Simulation summary

When CaSnSi₄O₁₀ (space group P4/ncc) is calculated with r2SCAN shifted to the HSE06 gap, the ordinary refractive index at 589 nm is 1.72 and the n (E ∥ c, λ = 589 nm) is 1.70.
We ran r2SCAN+rVV10 shifted to the HSE06 gap on LiHgBr₃ (space group Cmc2₁) and found that its index of refraction for a-polarized light (589 nm) is 2.06, its refractive index for 589 nm light polarised parallel to the b-axis is 2.08 and its n (E ∥ c, λ = 589 nm) is 2.25.
We ran r2SCAN+rVV10 shifted to the HSE06 gap on Hg₃PaSe₂F₆ (space group C2/m) and found that its index of refraction at 589 nm for light polarized 8° from the c-axis is 2.21, its refractive index for 589 nm light polarised parallel to the b-axis is 2.41 and its refractive index at 589 nm nearly normal to the bc plane is 2.82.
We ran r2SCAN shifted to the HSE06 gap on Ag₂ScGaS₄ (space group I-4) and found that its ordinary refractive index at 589 nm is 2.57 and its n (E ∥ c, λ = 589 nm) is 2.56.
We ran r2SCAN shifted to the HSE06 gap on EuF₃ (europium(III) fluoride) (space group P-3m1) and found that its ordinary refractive index at 589 nm is 1.49 and its n (E ∥ c, λ = 589 nm) is 1.55. As measured, EuF3 (Pnma) has a refractive index of 1.59 (at 589 nm, only one index listed).
When C₁₀H₁₀N₂O₃ (space group P2₁) is calculated with r2SCAN+rVV10 shifted to the HSE06 gap, the refractive index for 589 nm light polarised parallel to the b-axis is 1.68, the index of refraction at 589 nm along a principal axis tilted 4° from a is 1.70 and the index of refraction at 589 nm almost perpendicular to the ab-plane is 1.94.
When CdBO₂(OH) (space group P2₁/c) is calculated with r2SCAN shifted to the HSE06 gap, the index of refraction at 589 nm along a principal axis tilted 33° from a is 1.69, the index of refraction at 589 nm for light polarized 54° from the c-axis is 1.77 and the refractive index for 589 nm light polarised parallel to the b-axis is 1.78.
We ran r2SCAN+U shifted to the HSE06 gap on SrFeO₂Cl (space group C2/m) and found that its index of refraction at 589 nm almost perpendicular to the ab-plane is 1.82, its index of refraction at 589 nm along a principal axis tilted 16° from a is 1.93 and its refractive index at 589 nm for light polarized at 16° to b is 1.96.
When La₄MgTi₃O₁₂ (space group P-1) is calculated with r2SCAN+U shifted to the HSE06 gap, the n (E ∥ c, λ = 589 nm) is 1.38, the index of refraction at 589 nm along a principal axis tilted 43° from a is 2.12 and the refractive index at 589 nm for light polarized at 43° to b is 2.53.
When KCuZrF7 (space group Cmcm) is calculated with r2SCAN shifted to the HSE06 gap, the index of refraction for a-polarized light (589 nm) is 1.49, the refractive index for 589 nm light polarised parallel to the b-axis is 1.52 and the n (E ∥ c, λ = 589 nm) is 1.51.
When KCeAgTe₃ (space group P2₁/m) is calculated with r2SCAN+rVV10 shifted to the HSE06 gap, the index of refraction at 589 nm for light polarized 44° from the c-axis is 3.29, the refractive index for 589 nm light polarised parallel to the b-axis is 2.89 and the index of refraction at 589 nm along a principal axis tilted 26° from a is 2.90.
When C4H4N4O8 (space group P-1) is calculated with r2SCAN+rVV10 shifted to the HSE06 gap, the index of refraction for a-polarized light (589 nm) is 1.66, the refractive index at 589 nm for light polarized at 24° to b is 1.70 and the index of refraction at 589 nm for light polarized 29° from the c-axis is 1.79.
We ran r2SCAN shifted to the HSE06 gap on Ba₃Dy₄O₉ (space group R32) and found that its ordinary refractive index at 589 nm is 1.96 and its n (E ∥ c, λ = 589 nm) is 1.99.
We ran r2SCAN+rVV10 shifted to the HSE06 gap on C₁₃H₁₄N₄O₅ (space group P-1) and found that its index of refraction at 589 nm along a principal axis tilted 35° from a is 1.53, its refractive index at 589 nm for light polarized at 45° to b is 2.02 and its refractive index at 589 nm for light polarized at 48° to b is 2.49.
We ran r2SCAN+U shifted to the HSE06 gap on AcCrGeO₆ (space group P-31c) and found that its ordinary refractive index at 589 nm is 2.44 and its n (E ∥ c, λ = 589 nm) is 2.40.
We ran r2SCAN shifted to the HSE06 gap on CaZn₂As₂ (space group P-3m1) and found that its ordinary refractive index at 589 nm is 3.76 and its n (E ∥ c, λ = 589 nm) is 3.74.